Simulation summary

Formula	Symmetry	Case	Theory	Remark	Result
CuAu3Ga2Al2Te8	P2	-	AMSET without the carriers' screening of phonons (r²SCAN's bands fitted to HSE06's, with spin-orbit coupling)	-	AMSET hole drift mobility at T = 600 K 12 cm² V⁻¹ s⁻¹; p-type PF_max (AMSET, 600 K) 14.3 μW/(cm K²); Seebeck coefficient calculated with AMSET at 600 K and a hole concentration of 10¹⁹ cm⁻³ 481 uV/K; maximum p-type thermoelectric figure of merit at 600 K (assumed κL) 0.62; AMSET-calculated p-type mobility at 600 K along the axis with the second-highest mobility 9 cm² V⁻¹ s⁻¹; intrinsic hole–polar-phonon scattering rate at 600 K 103.2 per ps
cesium platinum germanide (Cs6Pt7Ge7)	P-6	-	r²SCAN, for the best-conducting or the mean polarisation	above a zero of ε1 at 6.40 eV that is too damped to count	lowest plasmon energy (best-conducting or mean polarization) 18.57 eV
titanium tantalum carbide (TiTaC2)	P4/mmm	-	the Boltzmann equation for a metal (r²SCAN, scaled by Ziman's formula, with PBEsol's spin-orbit correction)	-	electrical resistivity due to phonon scattering at 77 K in the Ziman approximation, using r2SCAN with any correction for spin-orbit interaction 1.44 μΩ cm
yttrium gold scandium sulfide (YAu8Sc7S16)	R-3m	-	r²SCANh	-	high-frequency relative permittivity 6.40; lowest optical phonon frequency ω_opt(Γ) 18 cm^-1; highest zone-centre phonon wavenumber with the longitudinal-optical (LO) correction 431 cm^-1
Ni-Zn compound NiZn2	Cmcm	-	DFT (r2SCAN)	-	rigidity modulus 55 GPa; modulus of elasticity 146 GPa
scandium hafnium carbide (ScHfC2)	R-3m	-	r²SCAN with the coupling to phonons	-	r2SCAN Sommerfeld coefficient 6.04 mJ/(mol K²)
CaGe3Se4	Pm	-	B3LYP	-	theoretical energy band gap 1.85 eV
Ba3SrNiO5	P4/nmm	-	r²SCAN+U	-	heat of formation -2.53 eV/atom
Sr2B6O11	P2/c	-	r²SCAN+rVV10	-	volume per atom 13.7 Å^3/atom
Zn4Ga2Te5	I41/amd	-	r²SCAN+rVV10	-	density 5.59 g/cm³; E_compound − E_competing phases 16 meV atom⁻¹; energy of cohesion 2.75 eV/atom
Ba2La2MgTi3O12	R-3	-	DFT (r2SCAN)	-	magnetic moment per atom 0.00 Bohr magnetons per atom
lithium barium ruthenium oxide (LiBa3Ru2O9)	Cmcm	-	DFT (r2SCAN)	-	bulk modulus 92 GPa
Ni-Cu-Be compound NiCu5Be7	R3m	-	DFT (r2SCAN)	-	volume per atom 9.3 Å^3/atom
pyrite-type ZnSe2	-	-	DFT (r2SCAN)	-	density 5.91 g/cm³; E_compound − E_competing phases 135 meV atom⁻¹; energy of cohesion 2.61 eV/atom
AcPtAs	P213	-	DFT (r2SCAN)	-	density 11.00 g/cm³; E_compound − E_competing phases 190 meV atom⁻¹; energy of cohesion 5.27 eV/atom
Na2Si3B12	P42/mmc	-	r²SCAN+rVV10	-	rigidity modulus 139 GPa; modulus of elasticity 320 GPa
BaPb2F6	P-3m1	-	hybrid DFT (HSE06)	-	theoretical lowest direct bandgap 6.14 eV; theoretical band gap in the presence of spin-orbit coupling 5.64 eV
Ti4N4IBr3	P4mm	-	DFT (r2SCAN)	-	volume per atom 22.4 Å^3/atom
NaAg7Ta8O24	Pm	-	at 0 K, r²SCAN	-	largest linear electro-optic coefficient at constant strain 65.42 pm/V; maximum clamped EO figure of merit n³r/εr (εr in the field direction) 5.85 pm/V; clamped (n³r)_max 888.9 pm/V
cesium manganese chromium fluoride (CsMnCrF7)	C2	temperature: 300	r²SCAN+U	-	relative weight of four-phonon processes in the scattering of heat-conducting phonons at room temperature (r2SCAN+U Boltzmann transport) 13.3 %; MFP above which phonons contribute half of κL at room temperature from the Boltzmann transport equation with r²SCAN+U 2.5 nm
Cs2RbCa2VMo2O12	C2/c	-	DFT (r2SCAN)	-	density 3.94 g/cm³; E_compound − E_competing phases 25 meV atom⁻¹; energy of cohesion 5.41 eV/atom
orthorhombic RuTe2	-	-	hybrid DFT (HSE06)	-	theoretical lowest direct bandgap 1.71 eV
CdAl2SiP4	I-42m	-	DFT (r2SCAN)	-	ε∞ (r2SCAN) 8.41
Ca3MgAlCO2N	R3m	-	hybrid DFT (HSE06)	-	heat of formation -1.61 eV/atom